First-principles data

When In2Co3B2 (Cmmm, no. 65) is calculated with DFT-HSE06, the theoretical band gap is 0.00 eV. When PbBrI (R-3m, no. 166) ((0001) in-plane biaxial strain of -2%) is calculated with DFT (LDA), the minimum optical phonon frequency ω_min at the Γ point (imaginary modes negative) is 17.58 cm-1. We ran BEEF-vdW on AgNa2AsSe4 (I-4, no. 82) (remark: doubtful) and found that its electron effective mass m* is 0.26 m_0. When Al3InP3As (P3m1, no. 156) (keeping the InGa3P3As lattice) is calculated with PET-MAD-S 1.6 (machine-learned potential) (remark: without LO-TO splitting), the top zone-centre optical mode is 462 cm-1. We ran DFT-HSE06 on calcite-type GaBO3 (R-3c) (remark: doubtful: it includes the strain energy of another functional's geometry) and found that its formation enthalpy is -2.26 eV per atom. When ZnSiO3 (R3c) is calculated with DFT-r2SCAN, the minimum optical phonon frequency ω_min at the Γ point (imaginary modes negative) is 103.7 cm-1, the orientationally averaged electronic relative permittivity εr,∞ is 3.722, the n∞ (orientational average) is 1.929 and the birefringence (ne − no) is -0.026. When ZnSiO3 (amorphous) is measured, the refractive index is 1.65 (at 589 nm). When ScMg2Ge (P4/mmm, no. 123) is calculated with DFT-PBEsol, the DOS within ~0.2 eV of EF is 0.368 states/eV per atom, the average Fermi velocity is 6.332 10⁵ m/s, the Voigt–Reuss–Hill shear modulus is 49.64 GPa, the polycrystalline Young's modulus (Hill) is 118.3 GPa, the elastic stiffness constant C11 is 119.8 GPa and the elastic stiffness constant C12 is 54.00 GPa. We ran DFT-PBEsol on InTlRb2O4 (P2/m, no. 10) ((010) in-plane biaxial strain of -2%) and found that its theoretical minimum direct band gap is 1.543 eV. When InCuSiSe4 (I-4, no. 82) (keeping the CuGaSiSe4 lattice) is calculated with DD-r²SCANH, the theoretical band gap is 2.45 eV. We ran DFT-PBEsol on CdNi6V (P4/mmm, no. 123) and found that its minimum optical phonon frequency ω_min at the Γ point (imaginary modes negative) is 116.8 cm-1. When ZnMgSSe (P-4m2, no. 115) ((001) in-plane biaxial strain of +1%) is calculated with r²SCAN+D4, the elastic strain energy is 0.928 meV per atom and the mean biaxial stress (tension positive) is 0.653 GPa. When Sc2Se (P63mc, no. 186) is calculated with DFT-HSE06, the minimum optical phonon frequency ω_min at the Γ point (imaginary modes negative) is 52.82 cm-1. We ran SCAN+rVV10 on AuCoP (F-43m) and found that its DOS within ~0.2 eV of EF is 0.347 states/eV per atom, its average Fermi velocity is 7.416 10⁵ m/s, its spin polarization near the Fermi level is 21.95 % and its largest local spin magnetic moment μ_spin is 1.513 μB. When Zn2SiO4 (I-42m, no. 121) (uniaxial strain ε = -0.5% along [001]) is calculated with DFT-r2SCAN, the theoretical minimum direct band gap is 3.795 eV. When unstrained Zn2SiO4 (willemite, R-3) is measured, the band gap is 5.4 eV. We ran DFT (LDA) on SrNaSb (F-43m, no. 216) and found that its minimum optical phonon frequency ω_min at the Γ point (imaginary modes negative) is 133.0 cm-1. When ordered InAs0.5Sb0.5 (P-4m2, no. 115) is calculated with DFT-PBEsol, the bulk modulus K is 48 GPa.